compound; case; method; remark; result
α-cristobalite SiO2(101) with 4.9 single silanols per nm²; etch step (*O)3SiF + CF2(g) → (*O)2SiF-CF2-*O (CF2 inserting into the Si-O back bond), 1.63 nm² cell; rev-vdW-DF2//r2SCAN+rVV10; r2SCAN+rVV10 missed its lab check on barriers; "activation barrier (from the adsorbed state) 0.70 eV; transition-state energy (relative to the separated reactants) 0.30 eV; reverse barrier 1.05 eV"
Si(100)-2×1:H, with a single H on every dimer atom; reaction MoO2Br2 → MoO2Br* + Br* (opening one of the surface's Si-Si bonds), 1.18 nm² supercell; rev-vdW-DF2//r2SCAN+rVV10; "r2SCAN+rVV10 missed its lab check on barriers; a lower path may exist"; "activation barrier (from the adsorbed state) 1.66 eV; transition-state energy (relative to the separated reactants) 1.25 eV"